First-principles data

formula, symmetry, case, functional, remark, result, measured
Sr₂Ca₂Sb₂S, I4/mmm, at the lattice parameters of Sr₂Ca₂Bi₂S, HSE06 hybrid DFT, without LO-TO splitting, highest Γ-point phonon frequency 391 cm^-1, -
CuSc₂O, R3m, (0001) in-plane biaxial strain of +1.5%, DFT (PBEsol), -, D(E) averaged from about 0.2 eV below to about 0.2 eV above EF 0.761 states/eV per atom; mean Fermi speed 2.349 10⁵ m/s; strain energy 3.630 meV per atom; mean biaxial stress (tension positive) 2.728 GPa, -
HfO₂, Pca2₁, +3.6% shear deformation between [100] and [010], BEEF-vdW, -, calculated E_gap 4.4 eV, unstrained HfO2 (amorphous): band gap 5.7 eV (electron energy loss spectroscopy)
Ga₅Al₃As₈, P3m1, -, EV93, -, calculated E_gap 1.3 eV, -
NbB4, P63/mmc, -, DFT (PBEsol), -, ΔHf -0.2 eV atom⁻¹, -
LiZn₂AlO₄, I-42m, -, DFT (PBEsol), -, V/N 11 Å³/atom, -
GaSbSe₄, P-42c, -, PET-OMat-S+D3(BJ) (machine-learned potential), -, c44 6.39 GPa; Hill-averaged Poisson ratio 0.342, -
PbCdBr₂I₂, C2/m, +3.38% shear deformation between [010] and [001], DFT-LDA, -, strain energy 1.396 meV per atom; shear stress σs 0.397 GPa, -
Sn2TiSe4Te2, C2/m, -, vdW-DF3-opt2, doubtful: this method may have relaxed the cell to another structure than the given one, V/N 27 Å³/atom, -
CsGeSbBr₆, P312, -, HSE06 hybrid DFT, -, calculated E_gap 3.5 eV, -
Ti3NbPd2, P4/mmm, -, PBEsol+DMFT, -, largest long-lived d-shell local moment in the paramagnetic state 0.376 μ_B; largest instantaneous d-electron local moment 1.768 μ_B; quasiparticle mass enhancement factor m*/mb 1.225, -
Mg2Cd4S3Se3, P2/m, -, SevenNet-0 (machine-learned potential), -, V/N 22 Å³/atom, -
FeRh₃Al₂, P4/mmm, -, r2SCAN meta-GGA, -, V/N 13 Å³/atom, -
Rb₆OPo₂, P-3m1, -, r2SCAN meta-GGA, -, calculated E_gap 1.5 eV, -
TaWMoN3, R3, -, r²SCAN+D3(BJ)-ATM, -, ΔHf -0.7 eV atom⁻¹, -
La3YSc4S12, Pm, -, DFT (PBEsol), without LO-TO splitting, highest Γ-point phonon frequency 358 cm^-1, -
NbS, P-6m2, (10-10) in-plane biaxial strain of +1%, rev-vdW-DF2, -, D(E) averaged from about 0.2 eV below to about 0.2 eV above EF 0.647 states/eV per atom; mean Fermi speed 5.543 10⁵ m/s; strain energy 3.416 meV per atom; mean biaxial stress (tension positive) 3.395 GPa, -
KCsLiVTe₄, I-4, -, r²SCAN+SOC, -, mh* (harmonic average over directions) 3.115 m_e, -
Ba2Au4ZnGaIn2, C222, "+2% biaxial strain in the (001) plane, other dimensions held", DFT (PBEsol), -, softest optical mode frequency at q = 0 (negative if unstable) 24.27 cm^-1, -
WCo2Al3, P4/mmm, -, r2SCAN meta-GGA, -, ΔHf -0.3 eV atom⁻¹, -
RhIn₂, I4/mcm, -, DFT (PBEsol), -, V/N 20 Å³/atom, -
Si₃C₂Ge, Imm2, -, MACE-MPA-0 (machine-learned potential), -, softest optical mode frequency at q = 0 (negative if unstable) 151.1 cm^-1, -
Cd₂Zn₃S₃Se₂, R3m, -, PET-MAD-S 1.6 (machine-learned potential), -, V/N 23 Å³/atom, -
TaPd, P4/nmm, (001) in-plane biaxial strain of -1.5%, DFT (PBEsol), -, D(E) averaged from about 0.2 eV below to about 0.2 eV above EF 0.541 states/eV per atom; strain energy 7.448 meV per atom; mean biaxial stress (tension positive) -4.780 GPa, -